First-principles data

crystal  system  theory  remark  ⁶⁷Zn quadrupolar coupling constant C_Q [MHz]  EFG asymmetry parameter η
amorphous InGaZnO4 (cooled at 270 K/ps)  Zn atom (neighbours O at 1.92, 1.96 and 1.97 Å; H at 1.78 Å; nearest metal Ga at 2.97 Å; 1.78 Å from the defect) at an O vacancy holding one H (charge +1; as H on metal; the missing O was bonded to 2 In and 2 Zn; nearest metals Zn at 2.0 Å, Zn at 2.0 Å, In at 2.1 Å, Zn at 3.2 Å and Ga at 3.3 Å)  LAK on r2SCAN geometries  such values missed their lab check; a learned potential made the glass; includes a lasting rearrangement of the glass  -13.6  0.59